DFT results

Compound	Space group	System	Method	Remark	Relaxed ΔW_sep per Si atom (bulk-to-surface E_seg, negative if embrittling) [eV]	Relative change in relaxed W_sep vs. the pure crystal [%]	Relaxed W_sep (total for the two surfaces) [J/m^2]
TaN	P-6m2	cleavage through a sheet of Si on N sites in the (10-10) plane, WC-type structure, 2.95 Si per nm² or 1 per 4 primitive cells of the plane, neutral cell, cut between atomic planes 1.70 Å apart, with N outermost on one side and Ta on the other	r2SCAN meta-GGA	not checked against measurements; r2SCAN probably overstates the clean faces' magnetism; the clean faces are a reconstruction, which may need heat to form	-3.23	-36.7	2.64